## O vacancy with added H and F near the interface of GeO2 on Ge(001), 0.4 Å into the a-GeO2 from interface 1
TASK results
remark: one site in one model; shallow levels aren't counted
stable charge state throughout the Ge band gap: 0.00 e